First-principles data

compound & symmetry & system & functional & remark & result \\
\hline
gas-phase dissociative ionization e⁻ + ZnEtI → ZnEt⁺ + I + 2 e⁻ & - & - & ωB97M-V//ωB97X-D3(BJ) & not checked against measurements & thermochemical threshold energy at 0 K 10.36 eV \\
gaseous YH2(OH) & - & name: dihydrido(hydroxo)yttrium & ωB97X-D3(BJ) & - & zero-point energy 0.568 eV; lowest harmonic wavenumber 83 cm-1; highest harmonic wavenumber 4000 cm-1 \\
TiN(111) with a full monolayer of O at the next-layer N lattice sites and 1/3 ML H bonded to O & - & reaction O-H* + CoCp2 → O-Co(C5H5)* + CpH (CoCp2 = bis(cyclopentadienyl)cobalt), 0.93 nm² cell & rev-vdW-DF2//r²SCAN+rVV10 & not checked against measurements & reaction energy (from the separated reactants to the separated products) 0.26 eV; reaction energy (from the separated reactants to the separated products, with the surface annealed) 0.57 eV \\
LuTl$_3$ & Pm-3m & r2SCAN structure & HSE06 + Boltzmann transport with a constant relaxation time & the same calculation in r2SCAN missed its lab check on Hall coefficients for a constant mean free path & ordinary weak-field Hall coefficient at 295 K (negative if electron-like) -2.35 ×10⁻¹⁰ m³/C \\